amorphous indium gallium zinc oxide with an atomic ratio of In:Ga:Zn = 5:1:6, Zn atom (neighbours O at 1.91, 1.91 and 2.15 Å; nearest metal Ga at 2.78 Å; 1.67 Å from the defect) at an O vacancy holding one H (charge 0; as H on metal; the missing O was bonded to 1 In, 1 Ga and 1 Zn; nearest metals Zn at 1.7 Å, Ga at 1.8 Å, In at 2.3 Å, Zn at 3.4 Å and Zn at 3.5 Å); HSE06 on r2SCAN geometries (remark: not checked against measurements; a learned potential made the glass; it may ionize in a larger cell; the isotropic part lacks core polarization; this form is never the stable one in HSE06); isotropic ⁶⁷Zn hyperfine coupling 125 MHz; principal ⁶⁷Zn hyperfine value (smallest in size) 113 MHz; principal ⁶⁷Zn hyperfine value (middle in size) 118 MHz; principal ⁶⁷Zn hyperfine value (largest in size) 142 MHz
amorphous indium gallium zinc oxide with an atomic ratio of In:Ga:Zn = 1:3:6, Zn atom (neighbours O at 1.91, 1.93, 2.07 and 2.11 Å; nearest metal Zn at 2.88 Å; 6.22 Å from the defect) at an O vacancy holding one H (charge 0; as H on metal; the missing O was bonded to 1 In, 1 Ga and 2 Zn; nearest metals Ga at 1.9 Å, Zn at 2.0 Å, Zn at 2.3 Å, In at 2.8 Å and Ga at 3.6 Å); r2SCAN (remark: not checked against measurements; a learned potential made the glass; it may ionize in a larger cell; the isotropic part lacks core polarization; this form is never the stable one in HSE06); isotropic ⁶⁷Zn hyperfine coupling 29.6 MHz; principal ⁶⁷Zn hyperfine value (smallest in size) 27.6 MHz; principal ⁶⁷Zn hyperfine value (middle in size) 28.4 MHz; principal ⁶⁷Zn hyperfine value (largest in size) 32.6 MHz
amorphous In-Ga-Zn oxide (In:Ga:Zn = 1:1:4), Zn atom (neighbours O at 1.94, 1.95 and 2.04 Å; H at 1.71 Å; nearest metal Ga at 2.76 Å; 1.71 Å from the defect) at an O vacancy holding one H (charge 0; as H on metal; the missing O was bonded to 1 In and 2 Zn; nearest metals Zn at 1.8 Å, Zn at 1.9 Å, In at 2.5 Å, Zn at 2.8 Å and In at 3.0 Å); r2SCAN (remark: not checked against measurements; a learned potential made the glass; the isotropic part lacks core polarization; this form is never the stable one in HSE06); isotropic ⁶⁷Zn hyperfine coupling 15.0 MHz; principal ⁶⁷Zn hyperfine value (smallest in size) 12.6 MHz; principal ⁶⁷Zn hyperfine value (middle in size) 14.4 MHz; principal ⁶⁷Zn hyperfine value (largest in size) 18.1 MHz
amorphous ternary oxide containing indium and zinc in a mole ratio of 1 to 1, Zn atom (neighbours O at 1.88, 1.90 and 1.95 Å; nearest metal In at 3.02 Å; 4.5 Å from the defect) at an O vacancy holding one H (charge 0; as H on metal; the missing O was bonded to 3 In; nearest metals In at 2.0 Å, In at 2.3 Å, Zn at 2.8 Å, In at 2.8 Å and Zn at 3.2 Å); r2SCAN (remark: not checked against measurements; a learned potential made the glass; it may ionize in a larger cell; the isotropic part lacks core polarization; this form is never the stable one in HSE06); isotropic ⁶⁷Zn hyperfine coupling 35.3 MHz; principal ⁶⁷Zn hyperfine value (smallest in size) 28.6 MHz; principal ⁶⁷Zn hyperfine value (middle in size) 31.8 MHz; principal ⁶⁷Zn hyperfine value (largest in size) 45.6 MHz